DFT results

Au3 Cs2 Sb3 [No. 5] | r²SCAN+rVV10 | formation energy from the elements -0.29 eV/atom
ordered K₀.₅Li₀.₅C [No. 59] | DFT-r2SCAN | formation energy from the elements 0.01 eV/atom
RbAg2I3 [Pnma] | r²SCAN+rVV10 | formation energy from the elements -0.75 eV/atom
Al4 Ga3 Mn1 O12 [No. 2] | r²SCAN+U | formation energy from the elements -2.73 eV/atom
Bi2 Mg1 O6 [No. 87] | DFT-r2SCAN | formation energy from the elements -1.30 eV/atom
As15 Ba7 Ge1 K1 Ni9 Ru3 Zn4 [No. 25] | DFT-r2SCAN | formation energy from the elements -0.71 eV/atom
Ca1 Cd2 Zn3 [No. 65] | DFT-r2SCAN | formation energy from the elements -0.21 eV/atom
cerussite (PbCO3) [Pnma] | DFT-r2SCAN | formation energy from the elements -1.49 eV/atom [lab value: formation enthalpy = -699.1 kJ/mol (orthorhombic, 298 K)]
As24 Na1 Sc28 Te8 [No. 164] | r²SCAN+rVV10 | formation energy from the elements -1.51 eV/atom
Fe8MoO3(PO4)(P2O7)3 [P1] | r²SCAN+U | formation energy from the elements -2.17 eV/atom
ordered In₀.₂₅Al₀.₇₅N [No. 31] | DFT-HSE06 | formation energy from the elements -1.09 eV/atom
Bi2 O3 [No. 146] | DFT-r2SCAN | formation energy from the elements -1.25 eV/atom [lab value: Bi2 O3 (P21/c): formation enthalpy = -138 kcal/mol, or -1.2 eV/atom (298 K)]